First-principles data

With PBE, we obtain for a (11-20)-oriented surface of InZnScO4 (space group R3m) (8.6 Å thin film) an ionization potential (IP) of 5.38 eV.

With HSE06, we obtain for a (010)-oriented surface of AlIn2As2Sb (space group Imm2) (4.3 Å thin film) an ionization potential (IP) of 5.13 eV.

With LDA, we obtain for an isolated sheet of W2Te3S an ionization potential (IP) of 5.04 eV.

Calculations on a (100)-oriented surface of GaPO4 (space group I-4) (7.4 Å thin film) with PBE yield an ionization potential (IP) of 8.55 eV.

With PBEsol, we obtain for the (11-20) surface of KInS2 (space group R-3m) (3.9 Å film) an ionization potential (IP) of 5.22 eV.

Calculations on a (10-10)-oriented surface of wurtzite ZnTe (14.8 Å thin film) with PBE yield an ionization potential (IP) of 5.19 eV. Experiment gives ZnTe (phase not stated) an ionisation energy of 5.76 eV (photothreshold).

Calculations on an isolated sheet of BN (space group Fmm2) (2-layer slab) with rev-vdW-DF2 yield an ionization potential (IP) of 5.92 eV.

With LDA, we obtain for a (11-20)-oriented surface of VTl2CS (space group P-6m2) (3.5 Å thin film) an ionization potential (IP) of 3.86 eV.